Formula  Symmetry  Case  Functional  Remark  Result
MoTe2  -  sheet  LDA  -  VBM depth below vacuum 5.07 eV
hexagonal Mo1 S2 Se2 W1  P-6m2  2/2 superlattice  GFN1-xTB (tight binding)  -  second-order elastic constant C33 78.31 GPa; second-order elastic constant C44 9.31 GPa; maximum phonon frequency at Γ (simulation cell) 436.2 cm-1; Hill-averaged Poisson ratio 0.267
SnPtSe2S2  Cm  3 + 3 superlattice  rev-vdW-DF2  -  mean nearest-neighbour (NN) distance of selenium for a coordination number of 3 2.615 Å; mean nearest-neighbour (NN) distance of sulfur for a coordination number of 3 2.521 Å
S1 Se1 W1  -  two-dimensional crystal, bilayer, one layer rotated by 180°, S directly above W  LAK  doubtful  E_vac − E_CBM 3.19 eV
cobalt dioxide  -  two-dimensional crystal, parallel bilayer, O-on-Co stacking  LDA+U  -  E_vac − E_CBM 7.68 eV
trigonal Ag1 Ni1 Pd1 Sn1  P3m1  -  PET-OMat-S (machine-learned potential)  -  second-order elastic constant C44 17.83 GPa; maximum phonon frequency at Γ (simulation cell) 249.1 cm-1
tetragonal Ge4 Si2 Sn1 Ti1  P-42m  1/1 superlattice  GFN1-xTB (tight binding)  -  V/N 24.1 Å³/atom
trigonal Cd1 Mg1 Se4 Zn2  P3m1  -  PET-OMat-S+D3(BJ) (machine-learned potential)  -  Hill shear modulus 19.18 GPa; E_VRH 51.52 GPa; second-order elastic constant C11 80.64 GPa; second-order elastic constant C12 43.60 GPa; second-order elastic constant C13 36.98 GPa; second-order elastic constant C33 97.16 GPa
trigonal C4 Ge1 Pb2 Si1  P3m1  2/2 superlattice  PET-OMat-S (machine-learned potential)  -  V/N 14.9 Å³/atom
orthorhombic ordered Ba0.5Sr0.5O2  Pmmn  2/2 superlattice  PBE+D3  -  heat of formation -2.06 eV atom⁻¹
hafnium diselenide  -  two-dimensional crystal, bilayer, parallel stacking, Se above subsurface Se  HSE06+D3(BJ)-ATM  -  VBM depth below vacuum 5.98 eV
InGaS2  -  sheet, two layers, turned 180°, S over Ga  HSE06  -  calculated energy band gap 2.40 eV
Se1 Te1 V1  -  two-dimensional crystal, 180°-twisted bilayer with Se in the hollow position  LDA  -  net spin moment 0.22 μ_B/atom
InSe  -  sheet, two layers, turned 180°, Se over a hollow  PBE+D3(BJ)  -  calculated energy band gap 0.98 eV
monoclinic Ge1 O8 Si1 Sn2  Pm  -  r2SCAN  -  m_h* (harmonic average over directions) 1.554 m_e
trigonal Co1 Ni1 Pd1  P3m1  -  PET-OMat-S (machine-learned potential)  -  second-order elastic constant C44 69.55 GPa; maximum phonon frequency at Γ (simulation cell) 270.5 cm-1